Simulation summary

At the r2SCAN level, neutral Va_Ca in beta-Ca2SiO4 shows a net magnetic moment of the vacancy supercell relative to the pristine supercell of 2 Bohr magnetons.